Simulation summary

Formula & Space group & Functional & ΔH$_f$ [eV per atom] \\
\hline
F8 Mg1 Mo1 & P2/c & r2SCAN+rVV10 & -3.02 \\